Calculated properties

When monoclinic ZnAuCu<sub>4</sub> [P2<sub>1</sub>/m] is calculated with r2SCAN, the ρ is 11.17 g/cm^3, the ΔE vs. competing phases is 8 meV atom⁻¹, the cohesive energy per atom is 3.48 eV/atom and the density of states at the Fermi level is 0.27 per eV per atom.
We ran r2SCAN on orthorhombic GaPd<sub>2</sub>Sm [Pnma] and found that its V/N is 18.7 Å3/atom.
We ran PBEsol on a (321) slab of Th3P4-type La<sub>3</sub>Te<sub>4</sub> and found that its surface formation energy is 0.60 J/m^2.
When a (010) slab of monoclinic In<sub>2</sub>Ni<sub>2</sub>La [C2/m] (spin-paired calculation) is calculated with r²SCAN+rVV10, the surface formation energy is 1.39 J/m^2.